DFT results

1. La8Ru3Pt2 in P-1, triclinic, neutral Pt_La center (next to 2 Pt and 2 Ru), periodic cell with 26 atoms: DFT (r2SCAN) max. displacement of host atoms 1.649 Å
2. CaMnF6 in R-3, rhombohedral, neutral Mn_i center, periodic cell with 32 atoms: DFT-PBEsol max. displacement of host atoms 0.346 Å
3. Tl3In2I5 in C2/m, monoclinic, neutral I_i center, periodic cell with 30 atoms: DFT (r2SCAN) max. displacement of host atoms 1.849 Å
4. AgZn5Ga4 in R-3m, rhombohedral, neutral v_Ag center, periodic cell with 40 atoms: DFT (r2SCAN) max. displacement of host atoms 0.160 Å
5. LaFeAl11 in P-1, triclinic, neutral La_i center, periodic cell with 26 atoms: DFT (r2SCAN) max. displacement of host atoms 1.923 Å
6. Mg4AuSn in R-3m, neutral Au interstitial, 24-atom cell: DFT (r2SCAN) max. displacement of host atoms 0.067 Å
7. MoNCl3 in P-1, neutral Mo vacancy (site 2 of 2), 40-atom cell: r²SCAN+rVV10 max. displacement of host atoms 1.566 Å
8. SrNiSnGe2 in I4mm, tetragonal, neutral Sn_Ge center, periodic cell with 25 atoms: DFT (r2SCAN) max. displacement of host atoms 0.136 Å
9. Pt2Ge in I4/mmm, tetragonal, neutral O_i center, periodic cell with 24 atoms: DFT (r2SCAN) max. displacement of host atoms 0.576 Å
10. CaPtP in Pmc2_1, orthorhombic, neutral B_i center, periodic cell with 24 atoms: DFT (r2SCAN) max. displacement of host atoms 0.389 Å
11. Ti2CoCu3Al2 in Pm, monoclinic, neutral Ti_Al center (5-fold site), periodic cell with 32 atoms: DFT (r2SCAN) max. displacement of host atoms 0.120 Å
12. Zr3PtN in Cmcm, orthorhombic, neutral v_Zr center (15-fold site), periodic cell with 30 atoms: DFT (r2SCAN) max. displacement of host atoms 0.185 Å
13. ScHfSb in P4/nmm, tetragonal, neutral Sc_i center, periodic cell with 24 atoms: DFT (r2SCAN) max. displacement of host atoms 0.384 Å
14. Cr3As in Pm-3n, cubic, neutral H_i center, periodic cell with 32 atoms: DFT (r2SCAN) max. displacement of host atoms 0.069 Å
15. ordered In0.625Ga0.375P in Cm, monoclinic, neutral O_i center, periodic cell with 32 atoms: DFT (r2SCAN) max. displacement of host atoms 0.433 Å
16. RhCu7 in Fm-3m, cubic, neutral C_i center, periodic cell with 32 atoms: DFT (r2SCAN) max. displacement of host atoms 0.117 Å
17. ordered Hf0.75Ti0.25O2 in P-43m, cubic, neutral O_i center, periodic cell with 24 atoms: hybrid DFT (HSE06) max. displacement of host atoms 0.786 Å
18. MgHgS2 in R-3m, neutral S interstitial, 28-atom cell: DFT (r2SCAN) max. displacement of host atoms 1.009 Å
19. Hf4GeC2Bi in P-6m2, hexagonal, neutral N_i center, periodic cell with 32 atoms: DFT (r2SCAN) max. displacement of host atoms 0.098 Å
20. La2ScPt4Ga3 in P-4m2, tetragonal, neutral C_i center, periodic cell with 30 atoms: DFT (r2SCAN) max. displacement of host atoms 0.239 Å
21. Cs3KAu2P2 in Pm, monoclinic, neutral F_i center, periodic cell with 32 atoms: DFT (r2SCAN) max. displacement of host atoms 0.969 Å
22. ordered Rb0.8K0.2F in Immm, orthorhombic, neutral F_i center, periodic cell with 30 atoms: DFT (r2SCAN) max. displacement of host atoms 0.344 Å
23. GaBPSb in P3m1, trigonal, neutral v_Sb center, periodic cell with 36 atoms: DFT (r2SCAN) max. displacement of host atoms 0.438 Å
24. Ca5Ag3 in Fmmm, neutral Ag interstitial, 32-atom cell: DFT (r2SCAN) max. displacement of host atoms 0.859 Å
25. Mg14InSn in P4/mmm, tetragonal, neutral N_i center, periodic cell with 32 atoms: DFT (r2SCAN) max. displacement of host atoms 0.106 Å
26. W5Mo3 in R32, neutral N interstitial, 32-atom cell: DFT (r2SCAN) max. displacement of host atoms 0.189 Å
27. V2W in I4/mmm, tetragonal, neutral O_i center, periodic cell with 27 atoms: DFT (r2SCAN) max. displacement of host atoms 0.345 Å
28. Si3CGe2 in P3m1, trigonal, neutral Ge_i center, periodic cell with 24 atoms: DFT-PBEsol max. displacement of host atoms 1.835 Å
29. ScSbTe in I4/mmm, tetragonal, neutral N_i center, periodic cell with 30 atoms: DFT (r2SCAN) max. displacement of host atoms 0.513 Å
30. Cd5HgS3Se3 in Cm, monoclinic, neutral S_i center, periodic cell with 36 atoms: hybrid DFT (HSE06) max. displacement of host atoms 1.041 Å
31. CaPt2ZnSi in P4/nmm, tetragonal, neutral Zn_i center, periodic cell with 30 atoms: DFT (r2SCAN) max. displacement of host atoms 0.672 Å
32. Sn3Te4 in R-3m, rhombohedral, neutral Te_i center, periodic cell with 28 atoms: r²SCAN+rVV10 max. displacement of host atoms 0.318 Å